Calculated properties

* Ti$_3$Br$_8$ [C2]: r²SCAN+rVV10 ΔH$_f$ -1.44 eV per atom
* Rb2MgCl4 [I4/mmm]: r²SCAN+rVV10 ΔH$_f$ -2.31 eV per atom
* TlBiHgTe$_3$ [Cmcm]: r²SCAN+rVV10 ΔH$_f$ -0.26 eV per atom
* Cd3BeS4 [P63mc]: r²SCAN+rVV10 ΔH$_f$ -0.87 eV per atom
* LiCa$_2$Cd [Fm$\bar{3}$m]: r²SCAN ΔH$_f$ -0.21 eV per atom
* AgCuSe [C2/m]: r²SCAN+rVV10 ΔH$_f$ -0.12 eV per atom
* MgCdTe$_2$ [I$\bar{4}$2d]: GGA-PBE ΔH$_f$ -0.67 eV per atom
* Sr$_2$P$_2$Se$_6$ [P2$_1$/c]: HSEsol ΔH$_f$ -1.11 eV per atom
* SrCu$_2$Al [R$\bar{3}$m]: GGA-PBE ΔH$_f$ -0.25 eV per atom
* AgBi$_2$F$_{12}$ [P$\bar{1}$]: GGA-PBE ΔH$_f$ -1.68 eV per atom
* TlMoF$_4$ [I4$_1$md]: r²SCAN+U ΔH$_f$ -2.42 eV per atom
* VReBr$_3$Cl$_3$ [P3]: r²SCAN+U ΔH$_f$ -0.95 eV per atom
* PdPtS$_2$ [Pmmm]: HSE ΔH$_f$ -0.59 eV per atom
* Hf$_2$Al$_3$Ge$_3$ [P$\bar{4}$m2]: r²SCAN ΔH$_f$ -0.33 eV per atom
* AcSnN [C2/m]: r²SCAN+rVV10 ΔH$_f$ -0.81 eV per atom
* CoMn$_2$F$_6$ [P$\bar{1}$]: r²SCAN+U ΔH$_f$ -2.75 eV per atom
* BaLaAgS$_3$ [Cmcm]: r²SCAN ΔH$_f$ -1.95 eV per atom
* TaCo2B4 [Immm]: r²SCAN ΔH$_f$ -0.48 eV per atom
* Li$_3$NiCoO$_5$ [P$\bar{1}$]: r²SCAN+U ΔH$_f$ -1.61 eV per atom
* La$_3$InC [Pm$\bar{3}$m]: r²SCAN ΔH$_f$ -0.46 eV per atom
* Mg$_2$AlNbO$_6$ [R3]: r²SCAN ΔH$_f$ -3.05 eV per atom
* Te3O8 [C2]: r²SCAN ΔH$_f$ -0.95 eV per atom
* KTe4 [R-3]: r²SCAN+rVV10 ΔH$_f$ -0.32 eV per atom
* Mn$_2$Pt$_5$Zn [P4mm]: r²SCAN ΔH$_f$ -0.55 eV per atom